We ran r²SCAN on nitrogen substituting for oxygen (N_O) in a sheet of thallium(I) oxide (Tl2O) (11.1% N) and found that its thickness excluding van der Waals radii is 3.047 angstrom, its mean dopant–neighbour distance over the 6 closest atoms is 2.544 angstrom and its change in the in-plane area per atom is 0.879 %.

We ran GGA-PBE on a neutral missing titanium atom (Va_Ti) in TiVO4 [Cmmm] (under +1% of biaxial strain in the (001) plane ({001} on the underlying tetragonal axes), 24-atom cell) and found that its DOS within ~0.4 eV of E_F is 0.053 states/eV per atom, its total magnetic moment per cell is 0.000 Bohr magnetons and its max. atomic spin moment m_s is 0.000 Bohr magnetons.

When a freestanding sheet of Mg3Br5Cl is calculated with PW91, the E_f is -1.70 eV/atom.

When the (110) facet of manganese (Mn) [Fm-3m] (8.7 Å film) is calculated with WC (remark: doubtful), the E_vac − E_F is 4.43 eV. In the lab, Mn (I-43m) shows a work function of 3.76 eV (photoelectric).

When a neutral missing nitrogen atom (v_N) (site 1 of 4) in In3AlN4 [Pm] (32-atom cell) is calculated with GGA-PBE, the mean radial displacement of the defect's first coordination shell (positive outward) is 0.127 angstrom and the maximum displacement of a host atom from its unrelaxed position is 0.416 angstrom.

We ran HSE06@PBE on layered hexagonal aluminum nitride(0001) surface [P6_3/mmc] (10.4 Å film) and found that its theoretical energy band gap is 4.45 eV. Measurements on bulk AlN (2H, P63mc) find a band gap of 6.2 eV (direct).

When the (100) surface of Al3Sn [I4/mmm] (4.3 Å film) is calculated with GGA-PBEsol, the average nearest-neighbor distance is 2.877 angstrom, the geometric slab thickness excluding atomic radii is 3.034 angstrom and the minimum nearest-neighbour distance is 2.793 angstrom.

We ran GGA-PBEsol on a neutral nickel-on-silicon antisite (Ni_Si) in nickel disilicide (NiSi2) [Fm-3m] (24-atom cell, Ni-rich) and found that its ΔE_f is -0.90 eV.